According to r²SCAN, an O atom (bonded to 4 Ga; to 3 Ga without the defect; 3.43 Å from the defect) at an O vacancy (charge +2; the missing O was bonded to 2 Ga and 1 Zn; nearest metals Zn at 2.2 Å, Ga at 2.3 Å, Ga at 2.6 Å, Zn at 3.3 Å and Zn at 3.5 Å) in amorphous In-Ga-Zn oxide (In:Ga:Zn = 1:2:1) (remark: such values missed their lab check; a learned potential made the glass) has a nuclear quadrupole coupling constant C_Q of ¹⁷O of 3.91 MHz and a ηQ of 0.36.
According to LDA, La-doped wurtzite AlN (25% of cations replaced), dopants in full columns along [0001] (σ = 0, Al36La12N48 supercell) has a static relative permittivity εr normal to c at constant strain of 14.28 and an ε33^S (static) of 14.83.